Simulation summary

We ran r2SCAN on Ta6SbAs8P3 (space group Cm) (middle pair) and found that its density of states within about 0.4 eV of the Fermi level is 0.135 states/eV per atom.